Calculated properties

orthorhombic Lu1 O4 Ta1 (Cmmm); LAK (remark: doubtful); electron effective mass m* 0.99 mₑ